Relaxed structures from a DFT study of interstitial N at the C core of the Lomer edge dislocation in SiC (F-43m)

They can include metastable forms and reference structures, such as a clean host or a free molecule. Learned potentials proposed many of the starting structures, and made any amorphous part.

The host after the guest has left (280 C and 280 Si atoms), relaxed in r2SCAN:
560
Lattice="15.3561 -15.482 -1.5404 15.3562 15.482 1.5401 0 0 12.3218" pbc="T T T"
Si 15.323 -13.809 0.002
C 16.979 -12.714 0.001
C 13.928 -12.639 0.002
Si 15.761 -9.379 0.008
Si 18.834 -9.434 0.004
Si 12.748 -9.307 0.007
Si 9.734 -9.227 -0.007
C 14.284 -8.254 0.005
C 17.322 -8.292 0.005
C 20.433 -8.349 0.003
C 8.192 -8.213 -0.005
C 11.268 -8.213 0
Si 6.647 -5.17 0.001
Si 9.72 -5.167 0.001
Si 12.726 -5.074 0.002
Si 15.722 -4.987 0.002
Si 18.807 -4.951 0.005
Si 21.944 -4.894 0.01
Si 25.11 -4.882 0.002
C 8.183 -4.181 0.001
C 5.176 -4.063 0.001
C 11.189 -4.061 0.001
C 14.153 -3.907 0.002
C 17.201 -3.86 0.003
C 20.318 -3.801 0.007
C 26.746 -3.794 0.003
C 23.506 -3.722 0.017
Si 7.034 -1.042 0.001
Si 9.332 -1.04 0.001
Si 4.177 -0.675 0.001
Si 12.188 -0.676 0.001
Si 1.126 -0.571 -0.001
Si 15.237 -0.581 0.001
Si 18.339 -0.516 0
Si 28.728 -0.505 0
Si 21.531 -0.371 -0.005
Si 25.523 -0.39 -0.004
C 15.073 -14.897 1.541
Si 14.083 -11.553 1.541
Si 17.131 -11.623 1.541
C 18.765 -10.555 1.541
C 15.673 -10.479 1.541
C 12.683 -10.368 1.541
Si 8.189 -7.2 1.541
Si 11.266 -7.192 1.541
Si 14.289 -7.187 1.542
Si 17.327 -7.183 1.542
Si 20.431 -7.204 1.544
Si 23.54 -7.207 1.542
C 6.643 -6.188 1.541
C 9.729 -6.183 1.541
C 12.771 -6.12 1.541
C 15.786 -6.076 1.542
C 18.864 -6.072 1.544
C 21.979 -6.043 1.546
Si 8.184 -3.177 1.541
Si 5.249 -3.02 1.541
Si 11.118 -3.018 1.541
Si 14.033 -2.821 1.541
Si 17.087 -2.757 1.541
Si 20.245 -2.669 1.541
Si 26.833 -2.67 1.541
Si 23.528 -2.548 1.542
C 6.768 -2.05 1.541
C 9.599 -2.05 1.541
C 3.93 -1.758 1.541
C 12.438 -1.758 1.541
C 15.456 -1.669 1.541
C 18.55 -1.611 1.541
C 28.529 -1.606 1.541
C 21.762 -1.485 1.539
C 25.316 -1.49 1.542
Si 6.237 1.437 1.541
Si 10.136 1.437 1.541
Si 3.054 1.604 1.541
Si 13.321 1.6 1.541
Si 16.411 1.663 1.541
Si 19.434 1.754 1.541
Si 27.657 1.766 1.549
Si 22.26 2.07 1.537
Si 24.846 2.071 1.538
C 8.188 2.412 1.541
C 4.785 2.66 1.541
C 11.591 2.658 1.541
C 14.757 2.759 1.541
C 17.811 2.829 1.541
C 20.704 3.037 1.54
C 26.396 3.05 1.543
C 23.553 3.303 1.536
Si 6.624 5.949 1.542
Si 9.752 5.95 1.541
Si 12.901 6.044 1.541
Si 15.98 6.088 1.541
Si 18.992 6.159 1.541
Si 22.011 6.252 1.534
C 8.186 7.114 1.542
C 11.297 7.134 1.541
C 14.415 7.183 1.54
C 17.453 7.219 1.54
C 20.468 7.259 1.537
Si 18.993 10.409 1.54
Si 12.908 10.541 1.54
Si 15.987 10.513 1.531
C 17.563 11.581 1.538
C 14.5 11.654 1.523
Si 15.323 -13.81 3.08
C 16.979 -12.715 3.081
C 13.928 -12.639 3.08
Si 15.761 -9.38 3.074
Si 18.834 -9.435 3.079
Si 12.748 -9.307 3.075
Si 9.734 -9.227 3.089
C 20.433 -8.352 3.08
C 14.284 -8.254 3.077
C 17.321 -8.294 3.077
C 8.192 -8.213 3.087
C 11.268 -8.213 3.083
Si 6.649 -5.17 3.081
Si 9.722 -5.167 3.081
Si 12.729 -5.073 3.081
Si 15.728 -4.984 3.081
Si 18.816 -4.946 3.081
Si 21.958 -4.883 3.081
Si 25.119 -4.879 3.081
C 8.185 -4.181 3.081
C 5.179 -4.064 3.081
C 11.191 -4.061 3.081
C 14.158 -3.906 3.081
C 17.21 -3.857 3.081
C 20.333 -3.791 3.081
C 26.748 -3.792 3.081
C 23.536 -3.698 3.081
Si 7.035 -1.041 3.081
Si 9.334 -1.04 3.081
Si 4.178 -0.676 3.081
Si 12.192 -0.676 3.081
Si 1.128 -0.577 3.081
Si 15.243 -0.582 3.081
Si 18.348 -0.516 3.081
Si 28.739 -0.511 3.081
Si 21.546 -0.372 3.081
Si 25.54 -0.375 3.081
C 5.898 0.378 3.081
C 10.473 0.378 3.081
C 2.803 0.52 3.081
C 13.57 0.516 3.081
C 16.658 0.577 3.081
C 19.757 0.669 3.081
C 27.336 0.676 3.081
C 22.73 1.057 3.081
C 24.368 1.057 3.081
Si 8.188 3.58 3.081
Si 4.912 3.765 3.081
Si 11.465 3.764 3.081
Si 14.604 3.853 3.081
Si 17.654 3.917 3.081
Si 20.61 4.089 3.081
Si 26.486 4.102 3.081
Si 23.55 4.269 3.081
C 6.599 4.787 3.081
C 9.778 4.787 3.081
C 12.968 4.925 3.081
C 16.064 4.995 3.081
C 19.054 5.103 3.081
C 22.02 5.253 3.081
C 25.076 5.259 3.081
Si 11.296 8.283 3.081
Si 14.405 8.295 3.08
Si 17.44 8.291 3.078
Si 20.463 8.282 3.081
C 9.739 9.447 3.082
C 12.865 9.412 3.08
C 15.938 9.412 3.075
C 18.956 9.358 3.08
Si 14.634 12.732 3.078
Si 17.689 12.664 3.08
C 16.268 13.819 3.079
C 15.075 -14.885 4.625
Si 17.149 -11.613 4.615
Si 14.117 -11.524 4.601
C 15.696 -10.462 4.61
C 18.776 -10.549 4.618
C 12.707 -10.354 4.61
Si 8.19 -7.195 4.625
Si 11.271 -7.191 4.622
Si 14.289 -7.19 4.619
Si 17.327 -7.186 4.618
Si 20.431 -7.205 4.617
Si 23.541 -7.207 4.62
C 6.643 -6.185 4.623
C 9.732 -6.182 4.622
C 12.774 -6.12 4.621
C 15.786 -6.078 4.619
C 18.864 -6.074 4.618
C 21.979 -6.043 4.616
Si 8.184 -3.177 4.621
Si 5.249 -3.019 4.621
Si 11.119 -3.018 4.621
Si 14.033 -2.821 4.621
Si 17.087 -2.757 4.621
Si 20.245 -2.669 4.621
Si 26.833 -2.67 4.621
Si 23.528 -2.548 4.62
C 6.769 -2.05 4.621
C 9.599 -2.05 4.622
C 3.93 -1.758 4.622
C 12.438 -1.758 4.621
C 15.456 -1.669 4.622
C 18.55 -1.611 4.622
C 28.529 -1.606 4.621
C 21.762 -1.485 4.623
C 25.316 -1.49 4.62
Si 6.237 1.437 4.621
Si 10.136 1.437 4.621
Si 3.054 1.603 4.621
Si 13.321 1.6 4.621
Si 16.411 1.663 4.621
Si 19.434 1.754 4.622
Si 27.657 1.766 4.613
Si 22.26 2.07 4.625
Si 24.846 2.071 4.624
C 8.189 2.411 4.621
C 4.786 2.66 4.621
C 11.591 2.658 4.621
C 14.757 2.76 4.621
C 17.811 2.829 4.621
C 20.704 3.038 4.622
C 26.396 3.05 4.619
C 23.553 3.303 4.627
Si 6.624 5.948 4.621
Si 9.753 5.949 4.621
Si 12.902 6.044 4.621
Si 15.981 6.089 4.621
Si 18.991 6.161 4.621
Si 22.011 6.252 4.629
C 8.187 7.112 4.621
C 11.299 7.134 4.621
C 14.417 7.183 4.621
C 17.452 7.222 4.621
C 20.468 7.26 4.625
Si 18.997 10.407 4.621
Si 12.912 10.537 4.621
Si 15.998 10.5 4.621
C 14.516 11.629 4.622
C 17.568 11.577 4.621
C 14.013 -12.58 6.139
C 23.506 -3.723 6.146
C 27.323 0.675 6.144
Si 15.38 -13.776 6.151
C 17.015 -12.697 6.156
Si 15.768 -9.38 6.157
Si 18.839 -9.433 6.159
Si 12.756 -9.31 6.158
Si 9.743 -9.225 6.167
C 14.289 -8.255 6.159
C 17.326 -8.293 6.159
C 20.436 -8.349 6.16
C 8.197 -8.211 6.165
C 11.276 -8.212 6.162
Si 6.647 -5.167 6.162
Si 9.721 -5.165 6.162
Si 12.728 -5.074 6.161
Si 15.723 -4.988 6.16
Si 18.806 -4.953 6.157
Si 21.944 -4.895 6.152
Si 25.11 -4.882 6.16
C 8.183 -4.18 6.162
C 5.176 -4.062 6.162
C 11.19 -4.061 6.161
C 14.155 -3.907 6.161
C 17.202 -3.862 6.159
C 20.317 -3.802 6.155
C 26.746 -3.795 6.159
Si 7.034 -1.041 6.161
Si 9.332 -1.04 6.162
Si 4.177 -0.675 6.162
Si 12.188 -0.676 6.162
Si 1.125 -0.571 6.163
Si 15.237 -0.581 6.162
Si 18.339 -0.516 6.163
Si 28.728 -0.505 6.162
Si 21.531 -0.371 6.168
Si 25.523 -0.39 6.166
C 5.899 0.379 6.162
C 10.47 0.378 6.162
C 2.805 0.523 6.163
C 13.566 0.517 6.162
C 16.652 0.578 6.162
C 19.749 0.671 6.163
C 22.737 1.049 6.169
C 24.371 1.05 6.172
Si 8.19 3.581 6.161
Si 4.918 3.767 6.16
Si 11.464 3.765 6.161
Si 14.601 3.855 6.161
Si 17.65 3.92 6.16
Si 20.605 4.091 6.162
Si 26.532 4.1 6.156
Si 23.565 4.243 6.183
C 6.603 4.788 6.161
C 9.778 4.788 6.161
C 12.967 4.926 6.161
C 16.062 4.996 6.161
C 19.052 5.106 6.16
C 22.032 5.238 6.174
C 25.093 5.238 6.176
Si 11.296 8.283 6.162
Si 14.405 8.295 6.163
Si 17.44 8.291 6.164
Si 20.461 8.286 6.164
C 9.739 9.447 6.16
C 12.865 9.412 6.163
C 15.938 9.412 6.168
C 18.955 9.36 6.163
Si 14.634 12.732 6.165
Si 17.689 12.664 6.162
C 16.268 13.819 6.163
C 25.238 -1.6 7.635
Si 27.833 1.775 7.639
C 15.123 -14.824 7.702
Si 17.158 -11.61 7.702
Si 14.129 -11.522 7.702
C 15.704 -10.462 7.702
C 18.782 -10.547 7.702
C 12.714 -10.357 7.702
Si 8.19 -7.193 7.702
Si 11.273 -7.19 7.702
Si 14.29 -7.191 7.702
Si 17.326 -7.187 7.701
Si 20.43 -7.203 7.701
Si 23.537 -7.206 7.701
C 6.642 -6.184 7.702
C 9.733 -6.181 7.702
C 12.775 -6.12 7.702
C 15.785 -6.079 7.701
C 18.861 -6.073 7.7
C 21.976 -6.04 7.7
Si 8.18 -3.177 7.702
Si 5.243 -3.018 7.702
Si 11.115 -3.019 7.702
Si 14.024 -2.823 7.701
Si 17.069 -2.764 7.699
Si 20.21 -2.684 7.692
Si 26.818 -2.671 7.699
Si 23.468 -2.584 7.676
C 6.764 -2.05 7.701
C 9.595 -2.05 7.702
C 3.924 -1.756 7.703
C 12.431 -1.758 7.702
C 15.442 -1.67 7.702
C 18.519 -1.615 7.701
C 21.697 -1.499 7.696
C 28.472 -1.526 7.739
Si 6.245 1.437 7.702
Si 10.132 1.438 7.702
Si 3.074 1.609 7.701
Si 13.313 1.602 7.701
Si 16.396 1.667 7.701
Si 19.411 1.759 7.701
Si 22.239 2.067 7.69
Si 24.974 2.071 7.677
C 8.191 2.411 7.702
C 4.798 2.662 7.701
C 11.587 2.658 7.702
C 14.749 2.762 7.701
C 17.798 2.834 7.7
C 20.693 3.043 7.697
C 26.509 3.04 7.698
C 23.598 3.241 7.733
Si 6.626 5.95 7.701
Si 9.753 5.95 7.702
Si 12.901 6.044 7.702
Si 15.98 6.088 7.702
Si 18.993 6.159 7.702
Si 22.013 6.255 7.707
C 8.187 7.114 7.701
C 11.297 7.134 7.702
C 14.415 7.182 7.703
C 17.453 7.219 7.703
C 20.469 7.261 7.704
Si 18.992 10.41 7.704
Si 12.908 10.541 7.703
Si 15.987 10.513 7.712
C 17.562 11.582 7.705
C 14.5 11.654 7.72
C 17.015 -12.696 9.248
Si 15.767 -9.379 9.247
Si 18.839 -9.433 9.244
Si 12.755 -9.31 9.245
Si 9.743 -9.225 9.237
C 14.289 -8.255 9.244
C 17.325 -8.293 9.244
C 20.435 -8.348 9.243
C 8.197 -8.211 9.239
C 11.276 -8.212 9.242
Si 6.645 -5.167 9.242
Si 9.72 -5.165 9.242
Si 12.727 -5.074 9.242
Si 15.72 -4.989 9.242
Si 18.803 -4.952 9.242
Si 21.939 -4.89 9.242
Si 25.104 -4.879 9.242
C 8.182 -4.18 9.242
C 5.174 -4.061 9.242
C 11.189 -4.061 9.242
C 14.152 -3.907 9.242
C 17.197 -3.861 9.242
C 20.311 -3.798 9.242
C 26.734 -3.789 9.242
C 23.505 -3.708 9.242
Si 7.032 -1.043 9.242
Si 9.328 -1.041 9.242
Si 4.179 -0.673 9.242
Si 12.177 -0.676 9.242
Si 25.039 -0.732 9.242
Si 1.128 -0.555 9.242
Si 15.207 -0.582 9.242
Si 18.255 -0.521 9.242
Si 21.299 -0.41 9.242
Si 28.696 -0.195 9.242
C 5.902 0.38 9.242
C 10.463 0.379 9.242
C 23.684 0.408 9.242
C 2.812 0.53 9.242
C 13.549 0.518 9.242
C 16.607 0.58 9.242
C 19.622 0.667 9.242
C 22.392 1.019 9.242
C 25.009 1.095 9.242
Si 8.191 3.581 9.242
Si 4.923 3.769 9.242
Si 11.463 3.765 9.242
Si 14.6 3.855 9.242
Si 17.65 3.92 9.242
Si 20.612 4.09 9.242
Si 26.54 4.095 9.242
Si 23.577 4.249 9.242
C 6.605 4.789 9.242
C 9.778 4.788 9.242
C 12.966 4.926 9.242
C 16.061 4.996 9.242
C 19.055 5.102 9.242
C 22.038 5.238 9.242
C 25.104 5.24 9.242
Si 11.292 8.284 9.243
Si 14.402 8.295 9.243
Si 17.439 8.29 9.243
Si 20.46 8.287 9.242
C 9.734 9.449 9.242
C 12.86 9.414 9.243
C 15.936 9.41 9.245
C 18.953 9.36 9.243
Si 17.677 12.671 9.245
C 16.255 13.833 9.249
Si 15.38 -13.776 9.253
C 14.013 -12.58 9.265
Si 14.597 12.782 9.27
C 28.472 -1.525 10.745
C 15.075 -14.885 10.779
Si 17.149 -11.612 10.789
Si 14.117 -11.523 10.803
C 15.696 -10.462 10.794
C 18.776 -10.548 10.786
C 12.707 -10.354 10.794
Si 8.189 -7.195 10.779
Si 11.27 -7.191 10.782
Si 14.288 -7.19 10.785
Si 17.325 -7.186 10.785
Si 20.429 -7.203 10.784
Si 23.537 -7.206 10.783
C 6.641 -6.185 10.781
C 9.731 -6.182 10.782
C 12.773 -6.12 10.783
C 15.784 -6.078 10.784
C 18.86 -6.073 10.785
C 21.976 -6.04 10.785
Si 8.18 -3.177 10.783
Si 5.244 -3.019 10.783
Si 11.114 -3.019 10.783
Si 14.024 -2.823 10.783
Si 17.069 -2.763 10.785
Si 20.21 -2.683 10.792
Si 26.819 -2.671 10.784
Si 23.468 -2.584 10.808
C 6.764 -2.051 10.783
C 9.595 -2.05 10.783
C 3.924 -1.756 10.782
C 12.431 -1.758 10.782
C 15.441 -1.67 10.782
C 18.519 -1.615 10.783
C 25.239 -1.6 10.849
C 21.698 -1.498 10.788
Si 6.245 1.438 10.783
Si 10.131 1.438 10.783
Si 3.074 1.609 10.784
Si 13.313 1.601 10.783
Si 16.396 1.667 10.783
Si 19.411 1.759 10.783
Si 27.833 1.775 10.845
Si 22.239 2.067 10.794
Si 24.974 2.071 10.807
C 8.19 2.411 10.783
C 4.798 2.663 10.783
C 11.587 2.658 10.783
C 14.749 2.762 10.783
C 17.798 2.834 10.784
C 20.694 3.042 10.787
C 26.509 3.04 10.786
C 23.598 3.241 10.751
Si 6.625 5.95 10.783
Si 9.752 5.95 10.783
Si 12.9 6.044 10.783
Si 15.98 6.088 10.783
Si 18.993 6.158 10.782
Si 22.013 6.255 10.777
C 8.186 7.115 10.783
C 11.296 7.134 10.783
C 14.414 7.182 10.783
C 17.453 7.218 10.782
C 20.469 7.26 10.78
Si 18.99 10.411 10.782
Si 12.901 10.543 10.782
Si 15.985 10.511 10.782
C 14.497 11.647 10.782
C 17.559 11.582 10.782
C 5.899 0.379 12.322
C 10.47 0.378 12.323
C 2.805 0.523 12.322
C 13.566 0.517 12.322
C 16.652 0.578 12.322
C 19.749 0.671 12.321
C 27.323 0.675 12.34
C 22.737 1.049 12.315
C 24.371 1.05 12.312
Si 8.19 3.581 12.323
Si 4.918 3.768 12.324
Si 11.464 3.765 12.323
Si 14.601 3.854 12.324
Si 17.65 3.919 12.324
Si 20.605 4.091 12.322
Si 26.532 4.1 12.328
Si 23.565 4.243 12.301
C 6.602 4.788 12.324
C 9.778 4.788 12.323
C 12.966 4.926 12.323
C 16.061 4.996 12.324
C 19.052 5.105 12.324
C 22.032 5.237 12.31
C 25.093 5.238 12.308
Si 11.292 8.284 12.322
Si 14.402 8.295 12.322
Si 17.439 8.29 12.321
Si 20.46 8.286 12.32
C 9.734 9.449 12.323
C 12.859 9.414 12.322
C 15.936 9.41 12.319
C 18.953 9.36 12.321
Si 17.678 12.67 12.32
Si 14.597 12.782 12.294
C 16.255 13.833 12.316
